Simulation summary

r2SCAN gives Y-site Sr in Al11RuY in C2/m, #12 (site fraction 1/4) a lattice parameter a of 5.210 angstrom, a b lattice parameter of 12.65 angstrom, a c-axis length of 7.064 angstrom, an average bond length at the dopant site (20 nearest neighbors) of 3.388 angstrom and a relative variation of the volume per atom of 0.962 %.
N12 gives the (010) surface of CdHg2Te3 in Cc (20.7 Å film) an electron affinity χ of 4.4 eV.